{"compound": "ordered Cd0.2Zn0.8Se (100) surface", "space_group": "I-4m2", "system": "4.1 Å film", "method": "PET-MAD-S 1.6 (machine-learned potential)", "surface energy [J/m²]": 0.35}
{"compound": "SnSi2Ge3", "space_group": "P3m1", "system": "phosphorus atom occupying a germanium lattice site (next to 1 Ge and 3 Sn), 1 in 12", "method": "PET-MAD-S 1.6 (machine-learned potential)", "substitution energy [eV]": -0.16}